Calculated properties

formula, space group, theory, remark, ΔE_mix vs. I4/mmm Cs2AgCuBr6 and I4/mmm Cs2AgCuCl6 [meV per atom]
Cs2AgCuBr5Cl, I4mm, DFT (LDA), doubtful: it includes the strain energy of another functional's geometry, 2.676